Computed values

Ge2TeSe4S2 [C2]; r²SCAN (remark: doubtful: it includes the strain energy of another functional's geometry); ΔH_f -0.11 eV atom⁻¹
intermetallic BaNi2Ga2 [I4/mmm]; vdW-DF-cx (remark: doubtful: it relaxed to a cell whose proportions differ from the given one's by over 8%); ΔH_f -0.23 eV atom⁻¹